formula & case & theory & remark & log10 of the uptake rate on W(110) over that on Si3N4 (150 °C) & log10 of the uptake rate on W(110) over that on Si3N4 (250 °C) & log10 of the uptake rate on W(110) over that on Si3N4 (350 °C) \\
\hline
pristine W(110) compared with an amorphous Si3N4 surface carrying 4.3 NH2 and 4.3 NH groups per nm² & initial uptake of tetraisopropoxohafnium after the inhibitor aniline (100 Pa; a full layer wherever it stays), precursor pressure at the surface 10 Pa & transition-state theory on optB88-vdW//r2SCAN+rVV10 (no better than guessing on published processes) & r2SCAN+rVV10 missed its lab check on sticking probabilities; first steps on ideal surfaces, not a film's selectivity; one patch of a glass that a learned potential made; the slab has a lower form; this approach missed its lab check on selectivity; uptake on W(110) may be too high & 0.0 & 0.0 & 0.2 \\